ZnSiO3 in C2/m; GGA-PBE; Debye temperature from elastic constants 551.3 K
MnV2Nb2C3 in #194; GGA-PBE; volume 12.0 Å³ per atom
CdRb4AsP in #160, lattice fixed to that of K4CdAsP; r²SCAN; mean nearest-neighbor separation 2.955 Å; average distance from the Rb site to the atoms in its nearest-neighbour shell 3.689 Å
GeSi3 in P3m1, +2% biaxial strain in the (10-10) plane; GGA-PBEsol; lowest optical-branch frequency at the BZ center (negative for an imaginary mode) 86.98 cm-1
AsGaAl2N4 in Pm; GGA-PBEsol; volume 11.5 Å³ per atom
Sn2Cu3Ni3 in #25, at 4 GPa; SCAN; DOS near E_F (about ±0.2 eV) 0.504 states/eV per atom
ZrSeTe, sheet, +0.8% uniaxial strain in its plane, at right angles to a shortest lattice vector; GGA-PBEsol; DOS near E_F (about ±0.2 eV) 0.266 states/eV per atom; strain-induced change in total energy 0.144 meV per atom; uniaxial stress (tension positive) 0.315 N/m
CoPdGe2 in #25; MACE-MPA-0 (machine-learned potential); E_form -0.17 eV/atom
Mg2TeSe in #187; PET-OMat-S (machine-learned potential); bulk modulus 52 GPa
TiSnBa2O6 in #99; HSE; calculated electronic band gap 3.70 eV
BiAs3Se2Te4 in #44; r²SCAN; calculated electronic band gap 0.00 eV
MoSb2 in #58, (001) biaxial strain, ε = -1.6%; GGA-PBEsol; distance from antimony to the furthest atom in its first coordination sphere 3.212 Å; strain component in the direction normal to (001) 1.388 %
PdSr2TeO6 in #87, lattice fixed to that of Sr2NiTeO6; MS2; DOS near E_F (about ±0.2 eV) 0.187 states/eV per atom
ReMo3S6Se2 in #187, uniaxial [1-100] strain of +1%; PBE+D3(BJ); magnetic moment per atom 0.04 μ_B/atom
TaHfN in #6, Pm chemical order, 42% hetero-pairs; MACE-MPA-0 (machine-learned potential); E_form -1.09 eV/atom
Al2GaP3 in #44; GGA-PBEsol; volume 20.4 Å³ per atom
Bi2In2Pd3Co3 in #25, +2% biaxial strain in (010), no Poisson relaxation; GGA-PBEsol; DOS near E_F (about ±0.2 eV) 0.826 states/eV per atom; spin polarization around the Fermi energy -28.51 %; maximum local spin moment 1.411 Bohr magnetons; strain-induced change in total energy 12.59 meV per atom; mean in-plane stress σ_∥ (positive = tensile) 5.343 GPa
AlTi in #156; PET-OMAD-S (machine-learned potential); volume 16.4 Å³ per atom
BiScAl2O6 in P21/c; SevenNet-0+D3(BJ) (machine-learned potential); bulk modulus 128 GPa
Zn2STe in #160, uniaxial [0001] strain of +1.5%; r²SCAN (remark: without LO-TO splitting); maximum zone-center phonon frequency (no LO-TO splitting) 290 cm-1
Sn2GeSe3 in #164, (10-10) biaxial strain, ε = +1.5%; GGA-PBEsol; strain-induced change in total energy 3.265 meV per atom; mean in-plane stress σ_∥ (positive = tensile) 1.445 GPa
MgSe in F-43m, on the lattice of MgS; GGA-PBE; Poisson's ratio from the Hill-averaged bulk and shear moduli 0.442
NbV3Li2O8 in #166; revPBE; DOS near E_F (about ±0.4 eV) 0.472 states/eV per atom; spin polarization around the Fermi energy 75.04 %; maximum local spin moment 1.694 Bohr magnetons
Ga5AlP6 in #8, (100) biaxial strain, ε = +2%; PET-OMAD-S (machine-learned potential); strain-induced change in total energy 8.618 meV per atom; mean in-plane stress σ_∥ (positive = tensile) 3.333 GPa
Al2GaPAs2 in #156, at 2 GPa; HSE06@PBE; calculated direct gap E_g,dir 2.375 eV
CrWTaN3 in #174; GGA-PBE; magnetic moment per atom 0.35 μ_B/atom
wurtzite AlP in #186; GLLB-SC; harmonic average of the effective mass of holes over crystal directions 0.503 m_0
CuO in #131, uniaxial [001] strain of +1.2%; CHGNet 0.3.0 (machine-learned potential); strain-induced change in total energy 0.752 meV per atom; σ_uniaxial (tensile > 0) 2.094 GPa
BiAu2 in #227; GGA-PBE; E_form -0.06 eV/atom
TiCoNi2Al2 in P3m1, +1% biaxial strain in the (0001) plane; GGA-PBE; calculated electronic band gap 0.00 eV
Hf3WO8 in #65; MACE-MPA-0 (machine-learned potential); lowest optical-branch frequency at the BZ center (negative for an imaginary mode) 87.29 cm-1
antiperovskite InLa3C; MACE-MPA-0 (machine-learned potential); longitudinal sound speed in the polycrystalline material 3.712 km s⁻¹; polycrystalline transverse sound velocity 2.110 km s⁻¹; Debye temperature from elastic constants 230.7 K